| crystal | space group | system | method | remark | result |
|---|---|---|---|---|---|
| IrTi5 | No. 123 | - | hybrid DFT (HSE06) | doubtful: it includes the strain energy of another functional's geometry | formation energy -0.35 eV/atom |
| Hf2Ti2Al3 | P6/mmm | - | DFT (r2SCAN) | - | density of states within about 0.4 eV of the Fermi level 0.538 states/eV per atom |
| Al4Nb3TaV4 | No. 25 | biaxially strained by +1% in the (001) plane, cell otherwise fixed | hybrid DFT (HSE06) | - | theoretical band gap 0.00 eV |
| HfPdPtZn | No. 119 | - | optB88-vdW | - | volume 16.2 Å³/atom |
| La2CdCuSi2 | P-6m2 | - | DFT (PBEsol) | - | resistivity times mean free path, ρλ (along c) 21.09 10⁻¹⁶ Ω m²; Poisson's ratio (Hill average) 0.287; longitudinal speed of sound in a polycrystal 4.566 km/s; transverse speed of sound in a polycrystal 2.495 km/s; elastic Debye temperature 293.7 K |
| O6PbSrTi2 | No. 25 | - | DFT (r2SCAN) | - | formation energy -3.00 eV/atom |
| OSbSe | No. 139 | - | SevenNet-0 (machine-learned potential) | - | lowest optical phonon at the zone centre (negative if imaginary) -39.89 cm⁻¹ |
| Hf2RhZr | No. 123 | - | hybrid DFT (HSE06) | - | lowest optical phonon at the zone centre (negative if imaginary) 79.71 cm⁻¹ |